First-principles data

[DD-PBE0 on HSE06 geometries] monoclinic zirconium dioxide (space group No. 14), complex formed by an Y-for-Zr substitution and a Hf-for-Zr substitution, charge +1, spin 1, about C1 symmetry, nucleus: Zr with 7 O at 2.09 to 2.18 Å, 2.18 Å from the atom with the most spin (remark: the sign means little, as η is near 1): ⁹¹Zr nuclear quadrupole coupling constant (NQCC) = 22.5 MHz